Computed values

RPBE//rev-vdW-DF2 run on AlCl_ads on cobalt (0001) (remark: the same calculation in rev-vdW-DF2 missed its lab check) finished: adsorption energy (negative if bound) = -2.24 eV, formation energy (against Al(s), HCl(g) and H2(g)) = -1.90 eV
transition-state theory on HSE06-D3(BJ)//r2SCAN+rVV10 run on amorphous SiO2 surface bearing 4.1 OH groups per nm², reaction O-H* + HfCp(NMe2)3 → O-Hf(C5H5)(NMe2)2* + HNMe2 (HfCp(NMe2)3 = (cyclopentadienyl)tris(dimethylamido)hafnium) at a full inhibitor layer of 1,2,4-triazole (bound by triazole + OH* → C2H2N3* + H2O; 3.4 per nm²), supercell area 1.45 nm², p_gas = 10 Pa (remark: not checked against measurements; a spectator ligand has slipped on or left its metal; from a constrained structure, not a true saddle; one patch of a glass that a learned potential made; the slab has a lower form; with estimated vibrations) finished: log10 of the net rate per site in s⁻¹, ignoring competing reactions (150 °C) = -18.0, log10 of the net rate per site in s⁻¹, ignoring competing reactions (250 °C) = -15.5, log10 of the net rate per site in s⁻¹, ignoring competing reactions (350 °C) = -13.8
optB88-vdW//rev-vdW-DF2 run on Cl atom transfer from adsorbed SiHCl2 to the Si-terminated (112) surface of tetragonal MoSi2, leaving SiHCl* (remark: the same calculation in rev-vdW-DF2 missed its lab check; no saddle, as the path falls straight to the products) finished: energy of the proposed path's top above the adsorbed reactant = 0.26 eV
HSE06 run on diamond cubic silicon (Fd-3m, #227), N at an interstitial site, charge 0, spin 1/2, about Cs symmetry, nucleus: N with 3 Si at 1.73 to 1.78 Å, part of the defect, 1.73 Å from the atom with the most spin finished: quadrupole coupling eQVzz/h of ¹⁴N = -2.50 MHz, field-gradient asymmetry η = 0.75, net spin on the atom (in its Voronoi cell) = 0.022 electrons, net s spin on the atom (in its PAW sphere) = 0.002 electrons, net p spin on the atom (in its PAW sphere) = 0.010 electrons